Simulation summary

Crystal	Symmetry	Case	Method	Remark	Result
hydroxylated wurtzite ZnO(0001), with 5.6 bridging OH per nm²	-	O atom (bonded to H and O, and to Zn of the surface; donating an H bond to O; one of 2 alike) of intact adsorbed H2O2, coverage 0.92 per nm²	r2SCAN ΔSCF on r2SCAN+rVV10 geometries	the slab has an unscreened polarization field; at best metastable, as a reacted form is lower; a bond of the surface opens; less sure, as electrons probably drifted into a level that the hole pulls down	final-state term of ΔE_B(O 1s) relative to the substrate peak 0.93 eV
otherwise hydrogen-covered silicon (110) face	-	band of the Si-H stretch of SiH bonded to Ge and two Si (one mode per cell) at the reacting site after the step SiH3CH3(g) → SiH2CH3* + H* (at two bonded surface atoms (bare Ge and bare Ge)), cell covering 1.3 square nanometres	PBEsol	not checked against measurements; the product may have lower forms; rough, from few k-points	sum of the two in-plane components of the infrared intensity per cell 67 km/mol
hexagonal La2O3	P-3m1, #164	vanadium substituting for La, spin-polarized, total moment 1 μB at charge state +1 and 2 μB at charge state 0	HISS	such values missed their lab check	ΔE_rel at q = +1, initial geometry q = 0 1.54 eV; Huang–Rhys factor on the q = +1 potential energy surface, starting from the q = 0 structure 33; effective mode energy in charge state +1, one-dimensional +1/0 configuration coordinate 43 meV; ΔE_rel at q = 0, initial geometry q = +1 1.56 eV; Huang–Rhys factor on the q = 0 potential energy surface, starting from the q = +1 structure 37; effective mode energy in charge state 0, one-dimensional +1/0 configuration coordinate 39 meV
a shorted capacitor of wurtzite Al0.67Sc0.33N (0001) between Mo(110) electrodes	-	8 cation planes thick, ordered alloy with zigzag chains of the rarer cation, bcc Mo strained to fit the film, abrupt single-domain model, with 1 N removed and 1 O added for each outermost cation at its top interface, polarized toward the top interface	RPBE on r2SCAN+rVV10 geometries	not checked against measurements; includes any change in the interface's reconstruction	energy change from the stoichiometric interface, relative to N2 and O2 at 0 K, uncorrected -2.75 eV per N replaced
fragmentation of adsorbed Mo(CO)2 into Mo(CO) and CO adspecies on Si-terminated Mo5Si3(110)	-	-	r2SCAN+rVV10//rev-vdW-DF2	the same calculation in rev-vdW-DF2 missed its lab check; only an estimate, as no saddle converged	reaction barrier measured from the adsorbed reactant 0.66 eV
substitutionally Al-doped w-CdSe (P6₃mc), Al_Cd at 1.39% site fraction of the Cd sublattice, 2.4×10²⁰ cm⁻³	-	ordered doping with neutral centers, lattice parameters constrained to undoped r2SCAN+rVV10 values, excluding spin-orbit coupling	TASK on r2SCAN geometries	the same calculation in HSE06 missed its lab check	ε_F − ε_v 2.746 eV; blue shift of the absorption edge 0.756 eV; electron conductivity effective mass 0.276 m_0; unscreened plasma energy ħω_p 1.11 eV
the reaction SiH3Cl* → SiH3* + Cl* on Si-terminated CoSi2(111) precovered with 5.4 Co per nm²	-	1.12 nm² cell	optB88-vdW//rev-vdW-DF2	the same calculation in rev-vdW-DF2 missed its lab check on clean surfaces' barriers; an adsorbed state may be short-lived; it may split as it lands; the barrier may be too low, as DFT didn't follow the whole path	reaction barrier measured from the adsorbed reactant 0.55 eV
Al(C2H5)2* + CuI* → Al(C2H5)2I* + Cu* over the Al/Cu-terminated (101) face of theta-CuAl2	-	-	r2SCAN+rVV10//rev-vdW-DF2	the same calculation in rev-vdW-DF2 missed its lab check	transition-state energy relative to the separately adsorbed reactants 0.10 eV
reaction SiH3CH3* → CH3* + SiH3* on Si-terminated MnP-type RhSi(011) (axes b < a < c) precovered with 4.4 CH2CHCH2 per nm²	-	1.58 nm² of surface per periodic cell	harmonic transition-state theory on RPBE//rev-vdW-DF2	the layer rearranges into a higher form than its reference, and a lower one may exist; the barrier may be too high, as the path starts above the reactants' lowest state	log10 of the reverse rate constant in s⁻¹ at 300 °C, per site at unit coverages -31.6
additional C atom in a-W4N	-	in one cell, at the highest saddle of the easiest endless path, with nearby atoms W 1.93, W 1.98, W 2.18, W 2.23, W 2.36 Å away	r2SCAN	a learned potential made the glass	magnitude of the imaginary mode of C in a rigid host, lowest of three modes 205 1/cm; rigid-host ν_vib(C) for the middle of the three modes 519 1/cm; C vibrational frequency (frozen host, highest of three modes) 952 1/cm
the reaction CHCHCHCHC* → CHCHC* + C2H2* on Si/Ti-terminated C54-TiSi2(131) (axes a < b < c)	-	-	RPBE//rev-vdW-DF2	the barrier may be too low, as DFT didn't follow the whole path	reaction barrier measured from the adsorbed reactant 1.31 eV
a-In–Ga–Zn–O with cation ratio In:Ga:Zn = 2:1:2	-	In atom (bonded to 5 O; 3.30 Å from the defect) at an O vacancy (charge 0; the missing O was bonded to 1 In, 1 Ga and 1 Zn; nearest metals Ga at 1.6 Å, In at 1.6 Å, Zn at 2.0 Å, In at 3.3 Å and Zn at 3.4 Å)	LAK on r2SCAN geometries	such values missed their lab check, which had only other elements; a learned potential made the glass	quadrupole coupling constant C_Q of ¹¹⁵In -205 MHz
monoclinic HfO2	-	complex of W substituting for Hf and Al substituting for Hf, charge -2, spin 3/2, about C1 symmetry, nucleus: Hf with 7 O at 2.02 to 2.27 Å, 3.36 Å from the atom with the most spin	r2SCAN on HSE06 geometries	-	∫(ρ↑ − ρ↓) dV over the atom's Voronoi cell 0.014 electrons
CoSi	P213, #198	S hopping between interstitial positions, p(H2S) = p(H2) = 1 bar, assuming a dilute solution and no compound formation	RPBE + harmonic transition-state theory on rescaled r2SCAN geometries and vibrations	not checked against measurements; the small cell strains the interstitial, raising its energy; the small cell strains the saddle, raising its energy	base-10 logarithm of the permeability in atoms per meter per second at 100 °C -76.1; base-10 logarithm of the permeability in atoms per meter per second at 400 °C -33.9; base-10 logarithm of the permeability in atoms per meter per second at 800 °C -14.3
α-cristobalite SiO2(101) with 4.9 NH2 per nm²	-	etch step (*O)2Si(OH)2 + H2O(g) + H2O(g) → (*O)Si(OH)3 + *OH + H2O(g) (H2O breaking the Si-O back bond, with a second H2O as the proton's relay; once the site has reacted with 1 H2O), 1.63 nm² cell	rev-vdW-DF2//r2SCAN+rVV10	r2SCAN+rVV10 missed its lab check on barriers; a higher saddle may lie on the way; a lower path may exist; the surface is metastable, as it has a lower form	activation energy from the adsorbed state 0.96 eV; ΔE‡ measured from the separated reactants -0.09 eV; backward barrier from the surface-bound products 0.46 eV
h-BN	P63/mmc, #194	complex of a N-site vacancy and Si substituting for B, at the measured lattice, charge -1, spin 1/2, about C2 symmetry, nucleus: N with 3 B at 1.40 to 1.44 Å, 2.76 Å from the atom with the most spin, mean of 2 alike	r2SCAN on HSE06 geometries	in a test radical the isotropic part was over 25% off the all-electron value	a_iso(¹⁴N) 4.53 MHz; ¹⁴N dipolar HFCC A_dip (A∥ = A_iso + 2A_dip) 1.50 MHz